Crystal  Symmetry  Case  Theory  ε⊥ (normal to the (0001) plane) [%]
MgGeO3  R32  +2.4% biaxial strain in the (0001) plane  DFT-PBEsol  -1.317
rhombohedral NbReS2Se2  R3m  +2% isotropic strain within the (0001) plane  PBE+D3(BJ)  -0.381
rhombohedral Sn2Si3CGe4  R3m  +3% isotropic strain within the (0001) plane  DFT-PBE  -1.173
WMo3S7Se  P3m1  -1% biaxial strain in the (0001) plane  PBE+D3(BJ)  0.354